We ran r2SCAN ΔSCF on r2SCAN+rVV10 geometries on a C atom (in CH2In; bonded to 2 H and In) of the adsorbed product of the step O-InMe2* → O-In(CH2)* + CH4 (earlier: InMe3 binds at O-H and loses Me as CH4) on low-cristobalite SiO₂ (101) facet terminated by single silanols at 4.9/nm² (adsorbate coverage of 0.61 per nm²) (remark: its lab check passed, but had no case like this; the product may have lower forms) and found that its core-level C 1s binding energy (from the vacuum level of the adsorbate-free surface, calibrated to one measured line) is 288.37 eV.